DFT results

α-quartz SiO₂ (P3₂21, no. 154), P_O center, net spin 0 μB at charge +5 and 1 μB at charge +4 / DD-r²SCAN (remark: it has rearranged away from the named sites; an unsure charge correction; one vibration describes it poorly; such values missed their lab check) / Huang Rhys factor (charge +5, from the geometry of charge +4): 41 / effective phonon energy (charge +5, along the +5/+4 configuration coordinate): 41 meV / Huang Rhys factor (charge +4, from the geometry of charge +5): 130 / effective phonon energy (charge +4, along the +5/+4 configuration coordinate): 23 meV / emission width at 0 K (electron capture at charge +5): 0.67 eV / emission width at 0 K (hole capture at charge +4): 0.53 eV